Task: estimate the DFT-r2SCAN result for dicesium lithium hexacyanochromate(III) (Cs2LiCr(CN)6) (Fm-3m, cubic).
Answer: electron DOS effective mass 3.0 m_0, effective density of states at the conduction band edge at room temperature 1.3e+20 cm^-3, energy separation to the next conduction band of the same spin 0.10 eV, effective hole mass 6.1 m_0, valence-band density-of-states effective mass 5.8 m_0 and effective DOS Nv (T = 300 K) 3.5e+20 cm^-3

Q: What does DFT-r2SCAN give for intermetallic Th2OsInPb (P2_1/m, monoclinic)?
A: The width of the hyperbolic frequency range is 0.00 eV and the mean ε2 over 800–2500 nm (interband only, no Drude term) is 46.